Simulation summary

Formula, Symmetry, Case, Functional, Remark, Specific surface energy [J/m^2]
tetragonal GeLaNi, P4/nmm, "(100) surface plane, film 6.3 angstroms in thickness", BLYP, doubtful: it includes the strain energy of another functional's geometry, 0.76